Simulation summary

PbO, 2D slab; r2SCAN; ionization potential: 4.97 eV
CuCl₂, 2D slab, uniaxial strain of +3% in the sheet plane, transverse to the shortest primitive vector; PBE (remark: doubtful); ionization potential: 6.59 eV
Sn₂GeSe₆, 2D slab, strained +3% along both in-plane axes; PBEsol; ionization potential: 6.12 eV
Cr4S3OBr4, sheet, +2% biaxial strain in its plane; PBE+U; ionization potential: 6.48 eV